Cd5Se2Te3 [I-4m2, No. 119], at 3 GPa | DFT-PBEsol | cell volume per atom: 30 Å3/atom